DFT results

bilayer with PtTeS on top of HfSe2; HSE06 with r2SCAN's spin-orbit shift; calculated Eg(bottom layer) 1.13 eV; calculated Eg(top layer) 1.23 eV
bilayer with HfSSe on top of PtSTe; HSE06 with r2SCAN's spin-orbit shift; calculated Eg(bottom layer) 1.23 eV; calculated Eg(top layer) 1.41 eV
bilayer with MgBr2 on top of HfNCl; HSE06 with r2SCAN's spin-orbit shift; calculated Eg(bottom layer) 3.37 eV; calculated Eg(top layer) 5.90 eV
bilayer with BiTeI on top of ZrSSe; HSE06 with r2SCAN's spin-orbit shift; calculated Eg(bottom layer) 1.38 eV; calculated Eg(top layer) 1.17 eV
bilayer with WTeSe on top of MoSTe; HSE06 with r2SCAN's spin-orbit shift; calculated Eg(bottom layer) 1.49 eV; calculated Eg(top layer) 1.49 eV
bilayer with HfSe3 on top of MoO3; HSE06 with r2SCAN's spin-orbit shift (remark: unreliable, as it has next to no gap); calculated Eg(bottom layer) 3.04 eV; calculated Eg(top layer) 1.05 eV
HfSe2 on GeS; HSE06 with r2SCAN's spin-orbit shift; calculated Eg(bottom layer) 2.38 eV; calculated Eg(top layer) 1.13 eV
bilayer with SrFI on top of BiClTe; HSE06 with r2SCAN's spin-orbit shift; calculated Eg(bottom layer) 1.54 eV; calculated Eg(top layer) 5.42 eV
bilayer with WS2 on top of arsenene; HSE06 with r2SCAN's spin-orbit shift; calculated Eg(bottom layer) 2.12 eV; calculated Eg(top layer) 2.04 eV
bilayer with PbFI on top of phosphorene; HSE06 with r2SCAN's spin-orbit shift; calculated Eg(bottom layer) 1.55 eV; calculated Eg(top layer) 2.77 eV
MgBr2 on WSTe; HSE06 with r2SCAN's spin-orbit shift; calculated Eg(bottom layer) 1.65 eV; calculated Eg(top layer) 5.90 eV
bilayer with CdCl2 on top of GaS; HSE06 with r2SCAN's spin-orbit shift; calculated Eg(bottom layer) 3.30 eV; calculated Eg(top layer) 5.39 eV
bilayer with ZrSe2 on top of ZrS2; HSE06 with r2SCAN's spin-orbit shift; calculated Eg(bottom layer) 1.98 eV; calculated Eg(top layer) 1.08 eV
bilayer with ZrS3 on top of GaSe; HSE06 with r2SCAN's spin-orbit shift; calculated Eg(bottom layer) 2.98 eV; calculated Eg(top layer) 2.01 eV
bilayer with PtSTe on top of WTe2; HSE06 with r2SCAN's spin-orbit shift; calculated Eg(bottom layer) 1.14 eV; calculated Eg(top layer) 1.23 eV
bilayer with Bi2Te2S on top of TiNBr; HSE06 with r2SCAN's spin-orbit shift (remark: unreliable, as it has next to no gap); calculated Eg(bottom layer) 1.60 eV